Zr₂RuRh [Amm2]; DFT (r2SCAN); mean distance from Ru to its 11 nearest neighbours 2.928 Å